Crystal	Space group	Theory	Result
BaCaZn2Ga2	P-3m1	DFT (r2SCAN)	shear modulus 33.1 GPa; Young's modulus 80.1 GPa; Poisson ratio 0.21; density 5.11 g/cm³; hydrostatic bulk modulus 45.0 GPa; universal anisotropy index 0.45
silver hollandite (AgMn4O8)	-	DFT (r2SCAN)	mean spins with what they induce (Mn) 3.24 μB
Ca2Pd2Sn	Immm	DFT (r2SCAN)	plasma frequency 4.57 eV; rms Fermi velocity 6.36 ×10⁵ m/s; resistivity times mean free path 16.7 ×10⁻¹⁶ Ω m²; lowest plasma frequency 2.23 eV; highest plasma frequency 6.79 eV; resistivity times mean free path along best axis 8.67 ×10⁻¹⁶ Ω m²
Sc2V4Zn3N3	C2/c	DFT (r2SCAN)	mean Bader basin volume (Sc) 10.5 Å³; mean Bader basin volume (V) 10.2 Å³; mean Bader basin volume (Zn) 18.6 Å³; mean Bader basin volume (N) 10.7 Å³